Computed values

Formula & Space group & Functional & Energy of the cheapest swap of two unlike atoms [eV] \\
\hline
Co2VAl & Fm-3m & r2SCAN & 1.02 \\